Simulation summary

formula	symmetry	case	functional	lattice thermal conductivity (κxx + κyy + κzz)/3 at 300 K [W/(m K)]	average lattice thermal conductivity of the isotopically pure crystal at 300 K [W/(m K)]
ordered Sc₀.₂₅Ga₀.₂₅Al₀.₅N	Cmmm, orthorhombic	P = 4 GPa	PET-OMat-S (machine-learned potential)	12.75	12.82